- clean Si(001)-2x1, reaction SiF4(g) → SiF3* + F* (dissociative adsorption; the two halves go to the two atoms of one dimer) at whichever two nearby dimer atoms give the lowest path (bare Si and bare Si), 2.36 nm² supercell: transition-state theory on HSE06-D3(BJ)//r2SCAN+rVV10 (remark: r2SCAN+rVV10 missed its lab check on barriers) log10 of the rate constant of crossing the barrier in s⁻¹ (from the adsorbed state, 800 °C) 9.4, log10 of the rate constant of crossing the barrier in s⁻¹ (from the adsorbed state, 1000 °C) 9.7